First-principles data

formula  case  method  remark  segregation energy from an interstitial site in bulk HfO2 (negative if bound) (most stable site) [eV]
interstitial H at the (110) twin boundary in monoclinic HfO2  charge state -1, one solute atom per 1.15 nm²  DD-PBE0  not checked against measurements; no finite-size charge correction  -0.33